Within PW91, a (010) slab of orthorhombic In₃P₂As [Imm2] (film thickness 6.3 Å) is found to have an electron affinity χ of 4.46 eV.
monoclinic Mn₂SiGe [P2₁] was studied in PET-OMat-S (machine-learned potential), where its volume per atom equals 12.5 A^3/atom.
monoclinic Sn₂MoWO₁₀ [Pm] was studied in GGA-PBEsol, where its heat of formation equals -1.66 eV per atom.
A (001) slab of beta-ZrSi (film thickness 9.4 Å) was studied in GGA-PBE, where its surface energy σ equals 1.76 J/m².
orthorhombic HfCoIrSi₂ [Cmme] was studied in WC, where its net magnetic moment μ equals 0.02 μB per atom.
Within HSE06@PBE, a (100) slab of tetragonal Cd₂ZnSSe₂ [I4̄m2] (film thickness 6.3 Å) is found to have a valence band maximum below the vacuum level of 6.25 eV.
A neutral oxygen interstitial (Oᵢ) in orthorhombic W₃GeSi₅ [Fmm2] (27-atom cell, μi = μi(pure element)) was studied in GGA-PBE (remark: doubtful: it includes the strain energy of another functional's geometry), where its defect formation energy equals 1.95 eV.
Within GGA-PBE, a neutral Zr vacancy in ZrTi2N3 [P-3m1] (24-atom cell, from the pure elements) is found to have a defect formation energy of 2.64 eV.
Within GGA-PBEsol, a neutral Se vacancy in Hg2ZnS2Se [P3m1] (24-atom cell, from the pure elements) (remark: doubtful: it includes the strain energy of another functional's geometry) is found to have a defect formation energy of 1.83 eV.
A (110) slab of beta-SrSi₂ [I4₁/amd] (film thickness 4.7 Å) was studied in SevenNet-0 (machine-learned potential), where its surface energy σ equals 0.53 J/m².
A neutral germanium vacancy (VGe) (site 4 of 5) in monoclinic Sn₂Si₃Ge₅ [Cm] (30-atom cell, μi = μi(pure element)) was studied in GGA-PBE (remark: doubtful), where its defect formation energy equals 2.20 eV.
Within PET-OMAD-S (machine-learned potential), SiGe5N8 [R-3m] is found to have a speed of sound (longitudinal, polycrystalline) of 8.861 km/s, a vt (polycrystal) of 5.461 km/s and a Debye temperature from elastic constants of 842.9 K.
Within PET-OMat-S (machine-learned potential), FeCo2Zn [P4/mmm] (remark: without LO-TO splitting) is found to have a highest Γ-point phonon frequency of 280 cm-1.
Within WC, the (110) surface of antifluorite Li2S [Fm-3m] (6.1 Å film) (remark: doubtful: it includes the strain energy of another functional's geometry) is found to have a surface energy σ of 0.64 J/m².
cubic Na₃TaS₄ [P4̄3m] was studied in r²SCAN, where its lattice constant a equals 6.880 Å.
Neutral copper on the sulfur site (CuS) (next to 2 Cu and 4 Ga) in tetragonal CuGaS₂ [P4/mmm] (cell size N_atoms = 32) was studied in r²SCAN, where its average nearest-neighbor outward relaxation at the defect site equals -0.034 Å and its largest atomic shift in the host crystal equals 0.082 Å.
A (112̄0) slab of CuPt-ordered Ga₂PAs (film thickness 8.0 Å) was studied in PBEsol+D3, where its surface energy σ equals 0.92 J/m².
Neutral tellurium on the germanium site (TeGe) in alpha-GeTe [R3m] (biaxially strained by +1.6% in the (0001) plane, cell of 32 atoms) was studied in GGA-PBEsol (remark: doubtful), where its total magnetic moment per cell equals 0.205 μ_B and its largest single-site spin moment (m_max) equals 0.033 μ_B.
tetragonal Hf₃ZrO₈ [I4̄2m] was studied in GGA-PBE, where its volume per atom equals 11.4 A^3/atom.
Within GGA-PBE, a 2D form of Al₂SeS (remark: doubtful) is found to have an electron affinity χ of 3.35 eV.
Within GGA-PBE, monoclinic MnSnSbAsO₈ [Cm] is found to have a volume per atom of 14.1 A^3/atom.
Within LDA, a neutral phosphorus interstitial (Pᵢ) in monoclinic TaWMo₂P₄ [Cm] (cell size N_atoms = 24) is found to have an electronic DOS in a window of about ±0.4 eV centered on the Fermi energy of 0.464 states/eV per atom.
Within TPSS, zinc-blende GeC [F4̄3m] (remark: doubtful: it includes the strain energy of another functional's geometry) is found to have an alloy formation energy referenced to the Fd3̄m phases of carbon and germanium of 351.5 meV per atom.
Within LDA, trigonal NbPt₂Se₆ [P3̄m1] is found to have an electronic DOS in a window of about ±0.4 eV centered on the Fermi energy of 0.362 states/eV per atom.
Within SevenNet-0 (machine-learned potential), monoclinic In₂Al₂SiO₈ [C2/m] is found to have a volume per atom of 11.3 A^3/atom.
A (112̄0) slab of rhombohedral In₃GaP₄ [R3m] (film thickness 10.2 Å) was studied in PET-OMat-S (machine-learned potential), where its surface energy σ equals 0.57 J/m².
Within GGA-PBE, a (111) slab of β-Co (film thickness 4.0 Å) is found to have a work function Φ of 5.05 eV. As measured, Co (fcc, Fm-3m) has a work function of 5 eV.
rock-salt NaF was studied in HSE06@PBE, where its calculated minimum vertical band gap equals 8.495 eV. When NaF (Fm-3m) is measured, the band gap is 12.0 eV (rock-salt, approximate).
Within GGA-PBEsol, a (100) slab of tetragonal Y₃Au₂ [P4/mbm] (film thickness 8.0 Å) is found to have a mean NN distance of 2.905 Å, a slab thickness d between the centres of the outermost atoms of 6.285 Å and a shortest nearest-neighbor distance of 2.897 Å.
Within GGA-PBEsol, monoclinic HfZrVTiO₈ [Pm] is found to have a Zr–neighbour distance averaged over the 5 closest atoms of 2.033 Å and a V–neighbour distance averaged over the 5 closest atoms of 1.867 Å.
A (0001) slab of hcp Ag [P6₃/mmc] (film thickness 4.8 Å) was studied in GGA-PBE, where its electronic DOS in a window of about ±0.2 eV centered on the Fermi energy equals 0.305 states/eV per atom.
Within GGA-PBEsol, the (010) surface of NbVO5 [Cm] (9.3 Å film) is found to have a mean NN distance of 1.734 Å, a slab thickness d between the centres of the outermost atoms of 8.456 Å and a shortest nearest-neighbor distance of 1.588 Å.